Simulation summary

Formula & Symmetry & System & Theory & Result & measured \\
\hline
Rb2CoF4 & I4/mmm & under uniaxial strain of -2% in the [110] direction & r²SCAN & a-axis lattice constant 4.101 Å; lattice parameter c 13.69 Å; ρ 4.414 g/cm3; average nearest-neighbor distance 2.258 Å; minimum distance from Rb to its nearest neighbors 2.832 Å; distance from Rb to its farthest first-shell neighbor 2.938 Å & unstrained Rb2CoF4 (K2NiF4 type, I4/mmm): a = 4.135, c = 13.67 Å \\
Ca2OsBiO6 & R-3 & -2% isotropic strain within the (0001) plane & HSE06 & a-axis lattice constant 5.738 Å; lattice parameter c 14.19 Å; ρ 7.083 g/cm3; average nearest-neighbor distance 2.061 Å; minimum distance from O to its nearest neighbors 1.965 Å; distance from O to its farthest first-shell neighbor 1.965 Å & - \\
hexagonal CrSi2 & - & -1.5% isotropic strain within the (0001) plane & HSE06 & a-axis lattice constant 4.282 Å; lattice parameter c 6.326 Å; ρ 5.365 g/cm3; average nearest-neighbor distance 2.443 Å; minimum distance from Cr to its nearest neighbors 2.445 Å; distance from Cr to its farthest first-shell neighbor 2.477 Å & unstrained CrSi2 (P6222): density 4.98 g/cm³ (300 K); unstrained CrSi2 (γ hP9, P6222): a = 4.42 Å \\
CoPtPd2Si5 & P3m1 & -3% uniaxial strain along [0001] & r²SCAN & a-axis lattice constant 3.781 Å; lattice parameter c 11.00 Å; ρ 7.401 g/cm3; average nearest-neighbor distance 2.340 Å; minimum distance from Co to its nearest neighbors 2.136 Å; distance from Co to its farthest first-shell neighbor 2.622 Å & - \\
ordered Ga0.75Al0.25N & P3m1 & under uniaxial strain of -0.8% in the [0001] direction & r²SCAN & a-axis lattice constant 3.172 Å; lattice parameter c 20.42 Å; ρ 5.454 g/cm3; average nearest-neighbor distance 1.922 Å; minimum distance from Al to its nearest neighbors 1.883 Å; distance from Al to its farthest first-shell neighbor 1.914 Å & - \\
Fe8Si & I4/mmm & no spin & PBEsol & a-axis lattice constant 7.261 Å; lattice parameter c 3.429 Å; ρ 8.723 g/cm3; average nearest-neighbor distance 2.343 Å & - \\
BaMg2AsBi & P3m1 & - & HSE06 & a-axis lattice constant 4.677 Å; lattice parameter c 8.014 Å; ρ 5.138 g/cm3; average nearest-neighbor distance 2.895 Å & - \\
Nb6FeBi2 & P-62m & -4.5% isotropic strain within the (11-20) plane & r²SCAN & a-axis lattice constant 7.393 Å; lattice parameter c 3.317 Å; ρ 10.39 g/cm3; average nearest-neighbor distance 2.675 Å; distance from Nb to its farthest first-shell neighbor 3.758 Å; out-of-plane strain normal to (11-20) 6.106 % & - \\